Calculations on the ($\mathrm{Ti_{Si}}$ + $\mathrm{O_{i}}$) complex in 4H-SiC (4H polytype, charge 0, on the C site with 4 Si at 1.88 to 1.90 Å and the Si site with 4 C at 1.88 to 1.89 Å, atom: C with 1 O at 1.41 Å, 2 Si at 1.81 Å and 1 Ti at 2.04 Å, 1.4 Å from the defect) with HSE06 ΔSCF on r2SCAN geometries (remark: such values missed their lab check) yield a C 1s XPS chemical shift vs. the equivalent site in the defect-free crystal of 0.69 eV and a C 1s BE shift referenced to the mean over C sites in the pristine host of 0.67 eV.